When the reaction [C2H3O2]* + Hf(MeCp)2Me(OMe) → Me* + [C2H3O2]Hf(MeCp)2(OMe) (Hf(MeCp)2Me(OMe) = methoxo(methyl)bis(methylcyclopentadienyl)hafnium) at a full inhibitor layer of acetic acid (bound by AcOH + OH* → C2H3O2* + H2O; 3.4 per nm²) on a-SiO2 with a surface OH coverage of 4.1 per nm² (1.45 nm² surface unit cell) is calculated with r2SCAN+rVV10 (remark: not checked against measurements; an unconfirmed saddle; one patch of a glass that a learned potential made; the slab has a lower form), the transition-state energy (relative to the separated reactants) is 0.96 eV and the activation barrier (from the adsorbed state) is 1.83 eV.
We ran CCSD(T)//PBE0-D3(BJ) on the gas-phase reaction SiH3(OtBu) → SiH3 + OtBu (remark: not checked against measurements) and found that its bond dissociation enthalpy at 298 K is 466.5 kJ/mol.